Calculated properties

Formula, Case, Method, Remark, Result
W(110): N2* → 2 N*, -, RPBE//rev-vdW-DF2, not checked against measurements, ΔEr (each adsorbed species calculated separately) -2.15 eV
tetragonal (P4mm) PbTiO3(001) sandwiched between short-circuited Pt(001) electrodes, "17 cation planes thick, ending in TiO2, fcc Pt strained to fit the film, abrupt single-domain model, with Zr in place of all the outermost cations at its top interface", RPBE on r2SCAN+rVV10 geometries, "not checked against measurements; a band edge is near the Fermi level in r2SCAN+rVV10, so carriers may spill into the film; such voltages were far off in lab checks, mostly with the wrong sign", (φn^top − φn^bottom)/e at zero displacement field 0.34 V